DFT results

The (100) facet of α-CdSO4 (9.9 Å thick film) was studied in PBE+D3, where its electron affinity equals 4.82 eV.
Within r2SCAN+D3(BJ), a freestanding sheet of Bi$_2$Sb$_2$S$_3$Te$_3$ (Cm) (2 monolayers) is found to have a calculated band gap of 0.67 eV.